S on an Al site at the Σ7 (321)[-111] symmetric tilt grain boundary of CsCl-structured NiAl, area per solute atom of 0.92 nm²; RPBE (remark: not checked against measurements); lowest segregation energy, referenced to a substitutional site in bulk NiAl (negative values favour segregation): -0.96 eV